DFT-PBEsol run on Pt3SnPbTeS (R3m), 2 + 2 superlattice (remark: doubtful: it relaxed to a cell whose proportions differ from the given one's by over 8%) finished: volume = 21 Å³ per atom